clean (100) surface of copper, surface Cu atom (bonded to 8 Cu, and to O of the adsorbate; 0.1 Å above the adsorbate-free surface's top heavy atom) beside intact adsorbed H2O, 0.99 nm⁻² coverage / r2SCAN+rVV10 / shortest bond length Cu-Cu: 2.53 Å / longest bond length Cu-Cu: 2.56 Å / bond length Cu-O (to the adsorbate): 2.18 Å